DFT results

| formula | symmetry | method | remark | cell volume per atom [Å^3/atom] |
|---|---|---|---|---|
| scandium manganese phosphide ScMn4P2 | P42/mnm, no. 136 | PBEsol | - | 12 |
| SrAlO3 | Pm-3m | MACE-MPA-0 (machine-learned potential) | - | 12 |
| Zn3Se2Te | I-4m2, no. 119 | Stillinger-Weber (force field) | - | 25 |
| Hf2Zr4Sn2Ge | Amm2 | PBEsol | - | 21 |
| lanthanum nickel platinum silicide La2Ni3PtSi4 | P-4m2, no. 115 | r²SCAN | - | 17 |
| hafnium tin sulfide HfSnS4 | Imma, no. 74 | LAK | - | 24 |
| Sn2SeTe | I41/amd, no. 141 | r²SCAN | - | 30 |
| intermetallic Mg4Pt2InAl | P-6m2, no. 187 | SevenNet-0 (machine-learned potential) | - | 19 |
| beryllium cadmium sulfide Be3CdS4 | P-43m, no. 215 | SCAN0 | - | 17 |
| intermetallic Pt3Ag2 | P-3m1, no. 164 | PBEsol | - | 16 |
| intermetallic MgHf2In | P4/mmm, no. 123 | PET-OMat-S (machine-learned potential) | - | 21 |
| AsSb4P | Cm, no. 8 | rev-vdW-DF2 | - | 28 |
| thallium lanthanum indium chloride TlLaIn2Cl6 | R3, no. 146 | PBEsol | - | 34 |
| Sn4S7O | R3, no. 146 | PBEsol | - | 20 |
| TiSi | Cmmm | PET-OMat-S (machine-learned potential) | doubtful: a label or description may not fit the structure that was computed | 15 |
| CuAg3TiTe4 | I222 | r²SCAN | - | 28 |